First-principles data

1. InGaZnO4 (amorphous, low density, 4.75 g/cm³), O atom (bonded to 1 In and 2 Zn; 3.23 Å from the defect) at interstitial H (charge -1; as H on metal; nearest metals In at 1.7 Å, In at 3.0 Å, Ga at 3.2 Å, In at 3.3 Å and Zn at 3.6 Å): HSE06 on r²SCAN geometries (remark: such values missed their lab check; a learned potential made the glass; usually not the lowest form at this charge) nuclear quadrupole coupling constant C_Q of ¹⁷O 5.71 MHz